Computed values

DFT (LDA) run on rutile TiO2 with 1 Gd for Ti and 1 F for O in 8 formula units, lowest arrangement found, stress-free, space group P1, the ideal rutile cell's axes a ≤ b (remark: the same calculation in PBEsol on the r2SCAN+rVV10 structure missed its lab check) finished: ε∞ along a = 6.24, electronic dielectric constant ε∞ along b = 6.23, high-frequency relative permittivity parallel to the c axis = 7.06
r²SCAN ΔSCF on r²SCAN+rVV10 geometries run on 0.25 ML O(hcp)/Ru(0001)-(2×2), F atom (bonded to Ru of the surface; one of 2 alike) of reacted F2 (split into 2 × F (on Ru)), adsorbed at an areal density of 0.99/nm² (remark: not checked against measurements; other products may be lower) finished: F 1s binding energy shift relative to F bonded to F in gas-phase F2, after adding the work function of the adsorbate-free surface = -9.57 eV, F 1s XPS shift, initial-state part (ref. F bonded to F in F2 gas, Φ of adsorbate-free surface added) = -4.37 eV, screening contribution to the F 1s binding energy shift vs. F bonded to F in gaseous F2 (adsorbate-free surface work function added) = -5.20 eV
ωB97M-V//ωB97X-D3(BJ) run on gas-phase dissociative ionization e⁻ + WMe6 → WMe5⁺ + CH3 + 2 e⁻ (remark: not checked against measurements) finished: thermodynamic threshold energy at 0 K = 8.10 eV
RPBE//rev-vdW-DF2 run on the reaction SiH3* → SiH2* + H* on Mo(321) finished: ETS − EIS, with the adsorbed reactant as initial state = 0.09 eV